First-principles data

Calculations on a surface Si atom (bonded to 4 Ni, and to B of the adsorbate; 0.1 Å above the adsorbate-free surface's top heavy atom) beside reacted BCl3 (split into BCl2 (on Ni and Si) and Cl (on Si)) on bare (010) surface of NiSi (space group Pnma, b < a and b < c) (coverage 0.89 per nm²) with PBEsol ΔSCF on r2SCAN+rVV10 geometries (remark: its lab check passed, but had no case like this; the thin slab distorts; the surface is metastable, as it has a lower form; other products may be lower) yield a core-level Si 2p3/2 binding energy (from the Fermi level, calibrated to one measured line) of 99.05 eV and a core-level Si 2p3/2 binding-energy shift (relative to the substrate's own line) of -0.71 eV.

With HSE06, we obtain for an O vacancy–H complex near the amorphous Al2O3/bixbyite In2O3(001) interface (7.3 Å into the bixbyite In2O3 from interface 1) (remark: one site in one model; not checked against measurements) a binding energy (positive if bound) relative to interstitial H 7.3 Å into the bixbyite In2O3 (Fermi level at the CBM of bixbyite In2O3) of 0.35 eV.

With DD-RSH-CAM, we obtain for Si_i in 2H-molybdenum diselenide a distance from the Si atom to its nearest neighbour, Mo (charge 0) of 2.25 Å and a distance from the Si atom to its nearest neighbour, Se (charge -2) of 2.10 Å.

Calculations on Re_Al in cubic nickel monoaluminide (No. 221) with RPBE (remark: it's magnetic in only some functionals) yield a local magnetic moment of the Re defect atom along the cell's of 0.00 μB.